Calculated properties

Q: What does r²SCAN+rVV10 give for single-layer CuAlP2S6 with the CuInP2S6 structure (dipole-up state, relaxation started from a polar geometry) (remark: another form is lower than the polar one)?
A: The in-plane lattice parameter a is 5.947 Å.